First-principles data

Calculations on Cl_O in low-density a-InGaZnO₄ (5.53 g/cm³) (average over sites) with DD-PBE0 (remark: a learned potential made the glass; not checked against measurements; the sites that gave a value needn't be typical) yield a reaction energy of filling the O vacancy (negative if favourable) (from ½Cl2, charge 0 when empty and +1 when filled, Fermi level at the conduction band minimum) of -1.29 eV and a reaction energy of filling the O vacancy (negative if favourable) (from ½Cl2, charge +2 when empty and +1 when filled, Fermi level at the conduction band minimum) of -2.42 eV.